hexagonal RuZn₃I₈ in No. 186, lithium incorporated on the zinc sublattice (Li_{Zn}) by the study of a defect (r2SCAN+rVV10, along one configuration coordinate) => width of the acceptor-related luminescence band at room temperature 0.22 eV